Simulation summary

Crystal  Space group  System  Functional  Remark  Surface formation energy [J m⁻²]
Ti₅Ga₂C₃  #166  (011̄2) facet  r2SCAN  -  2.0
Ca2IrO5  Pnma  (001) surface  r2SCAN+rVV10  -  1.0
Zr₂Ir  #140  (1 0 0) facet  r2SCAN  -  2.0
Mn₅Co₆Ge  #164  (101̄2) facet  r2SCAN  -  2.2
Ni₂B  #140  (1 1 2) facet, spin polarisation off  r2SCAN  -  2.5
Mn₂Al₁₃  #2  (1 0 1) facet  r2SCAN  -  1.1
K2P2S6  Immm  (011) surface  r2SCAN+rVV10  -  0.2
Pd4TlAs3  Imm2  (101) surface  r2SCAN  -  0.6
Mg6SiO8  Fm-3m  (211) surface  r2SCAN  -  2.2
B2 FeRh  Pm-3m  (111) surface  r2SCAN  -  2.4
Al4CO4  Cmc21  (010) surface  r2SCAN  -  1.5
MnPd₅  #189  (0001) facet  r2SCAN  -  1.5
DyMgIn  #189  (213̄1) facet  r2SCAN  -  1.2
GdCo₂Ni₂B  #35  (0 0 1) facet  r2SCAN  -  2.0
TiVGeC  #164  (101̄0) facet  r2SCAN  -  1.8
BaSiP₂  #15  (2 0 1) facet  r2SCAN  perhaps lowered by a distortion  0.7